isolated Hf⁰–Hg⁰ atom pair, lowest electronic state found, head-on collision, vs. center-of-mass energy
functional: scalar-relativistic r²SCAN
remark: not checked against measurements
distance of closest approach at 1000 eV: 0.772 Å
distance of closest approach at 3000 eV: 0.585 Å

isolated Lu⁰–Re⁰ atom pair, lowest electronic state found, head-on collision, vs. center-of-mass energy
functional: scalar-relativistic r²SCAN
remark: not checked against measurements; lacks spin-orbit coupling, which matters here
distance of closest approach at 1 eV: 1.847 Å
distance of closest approach at 3 eV: 1.761 Å
distance of closest approach at 10 eV: 1.605 Å
distance of closest approach at 30 eV: 1.413 Å
distance of closest approach at 100 eV: 1.183 Å

isolated Ti⁰–Re⁰ atom pair, lowest electronic state found, head-on collision, vs. center-of-mass energy
functional: scalar-relativistic CCSD(T)
remark: not checked against measurements
distance of closest approach at 300 eV: 0.839 Å
distance of closest approach at 1000 eV: 0.625 Å
distance of closest approach at 3000 eV: 0.4474 Å